Simulation summary

Within PBEsol on HSE06 geometries, Mn on Si's site in beta-Si3N4 [P63/m] (charge +1, spin 1, about Cs symmetry, nucleus: Si with 4 N at 1.72 to 1.77 Å, 3.11 Å from the atom with the most spin, mean of 2 alike) is found to have an atomic spin population (Voronoi partitioning) of 0.009 electrons.

the elementary step Al(C2H5)3Br* → Al(C2H5)3* + Br* at the Al/Sc-terminated (111) surface of Al3Sc was studied in RPBE//rev-vdW-DF2 (remark: this method puts whole depositions too far uphill), where its surface reaction energy ΔE, each adsorbate in its own cell equals -0.20 eV.

gaseous AlPhCl2⁺ (doublet, cation of: dichloro(phenyl)aluminium) was studied in ωB97X-D3(BJ), where its r(Al-C) (center to ligand) equals 1.966 angstrom, its r(Al-Cl) (center to ligand) equals 2.056 angstrom, its ∠C–Al–Cl equals 116 degrees and its Cl-Al-Cl bond angle equals 128 degrees.

Within r2SCAN + transition-state theory with a kT/h prefactor, a C dangling bond (backed by three Si) near the interface of Al2O3 on 4H-SiC(0001) (1.0 Å into the 4H-SiC from interface 2, the C face, (000-1), of 4H-SiC against Al2O3, total charge +1, reaction: among the atoms of C-H + H on an anion, a step that breaks C-H, O-Al and O-H and forms C-H, O-H and Al-O) (remark: one path at one site in one model; a more direct path may be much lower; not checked against measurements) is found to have a log10 of the zero-point-energy-corrected forward reaction frequency in Hz (s⁻¹) at 125 °C of -5.0, a log10 of the zero-point-energy-corrected forward reaction frequency in Hz (s⁻¹) at 400 °C of 2.6, a log10 of the ZPE-corrected reverse rate constant in s⁻¹ at 125 °C of 1.2 and a log10 of the ZPE-corrected reverse rate constant in s⁻¹ at 400 °C of 6.2.

the gas-phase dissociation FeCpH → FeH + Cp was studied in B2GP-PLYP-D3(BJ)//ωB97X-D3(BJ) (remark: not checked against measurements; spin-contaminated), where its D_0 equals 3.98 eV.

Experiment gives TiSi2 (Fddd) a work function of 4 eV. Within optB88-vdW//rev-vdW-DF2, the (111) surface of TiSi2 [Fddd] (outer planes as cut: Ti/Si/Si/Si at depths of 0.0/0.3/1.3/1.5 Å, axes: 4.8 × 8.3 × 8.5 Å) (remark: not checked against measurements) is found to have a workfunction of 3.61 eV.

Ce-alloyed polar Pca2₁ Hf0.5Zr0.5O2 with Ce on 18.8% of cation sites (zero stress, one Hf13Zr13Ce6O64 SQS supercell, best unconstrained minimum-energy path found for switching 32 f.u.) was studied in PBEsol (remark: not checked against measurements), where its ΔE_sw (switching barrier) equals 16.0 meV per formula unit.

the gas-phase reaction ZrCp2I2 → ZrCp2I + I was studied in PBE0-D3(BJ) (remark: not checked against measurements), where its bond dissociation energy at 298 K (as an enthalpy) equals 281.8 kJ/mol and its reaction entropy at 298 K and 1 bar equals 142 J/(mol K).

Within r2SCAN+rVV10, the etch step F2(g) → F (on a further Si and a further Si) + F (on the site's own Si), with the surface's Si-Si parted (the first reaction of F2 near the Si-Si back bond of (*Si)2SiF2; once the site has reacted with 1 HF) on Si(100)-(2×1):H with one H on each dimer atom (1.18 nm² surface cell) is found to have a zero-point energy correction to the reaction energy, from separated reactants to product of 0.05 eV.

Within r2SCAN on HSE06 geometries, a carbon dopant on an oxygen site in m-hafnium dioxide (charge +1, spin 1/2, on the O site with 3 Hf at a mean 2.08 Å, about C1 symmetry, nucleus: O with 3 Hf at 2.05 to 2.13 Å, 2.72 Å from the atom with the most spin) (remark: in a test radical the isotropic part was over 25% off the all-electron value) is found to have a ¹⁷O A_iso of -10.5 MHz and a ¹⁷O dipolar hyperfine coupling T (A∥ = a_iso + 2T) of -4.39 MHz.

Within r2SCAN molecular dynamics, the recoil ejection of CH from the surface of diamond(111), with one H on each top C atom (T = 0 K, supercell area 0.88 nm², one trajectory following a 15.74 eV outward normal recoil of the whole CH species, with its C atom 1.10 Å deeper than the topmost atom and 3 C–C bonds to the surface) is found to have a max atomic displacement (slab atoms, at the time of CH escape) of 0.15 angstrom.

Within r2SCAN+rVV10, one CO2 molecule in amorphous carbon-doped silicon oxide (SiCOH) with a methyl/Si molar ratio of two thirds (represented by Si27C18O45H54) (lowest-energy site in one cell, centered 2.6 Å from the nearest atom of the pristine glass, shortest contact O–H 2.51 Å) (remark: not checked against measurements; the glass is a bond-switching model) is found to have a gas insertion energy E_ins (w.r.t. the free gas, negative for binding) of -0.32 eV and a vibrational zero-point contribution to the solution energy E_sol of 0.03 eV.